DFT (r2SCAN) predicts that SrBiPO6 [P312] has an electron effective mass m* of 0.49 mₑ.
r2SCAN+D3(BJ) gives fcc Ar [Fm-3m] an electron effective mass m* of 0.57 mₑ. Experiment gives it an electron mass of 0.45 m_e (solid, from Wannier series of CH3I impurity, impurity exciton spectra).